Calculated properties

Q: What does rev-vdW-DF2 give for Cu_Rh (site 1 of 2) in Nb-Rh compound NbRh (Pmma, #51) (sublattice concentration 1/12) (remark: doubtful: it includes the strain energy of another functional's geometry)?
A: The substitution energy is 0.99 eV.